First-principles data

- In3PAs2 (No. 156), (11-20) face, slab thickness = 8.6 Å: GGA-PBE avg. NN distance rNN 2.604 angstrom, height difference between the highest and lowest nuclei in the film 7.146 angstrom, minimum interatomic distance 2.544 angstrom